First-principles data

* the gas-phase reaction Mo(CO)5(NMe3) → Mo(CO)4(NMe3) + CO: a collision-limit estimate on ωB97M(2)//PBE0-D3(BJ) (remark: not checked against measurements) log10 of an upper bound on the high-pressure rate constant in s⁻¹ (200 °C) 1.4, log10 of an upper bound on the high-pressure rate constant in s⁻¹ (300 °C) 4.3, log10 of an upper bound on the high-pressure rate constant in s⁻¹ (400 °C) 6.2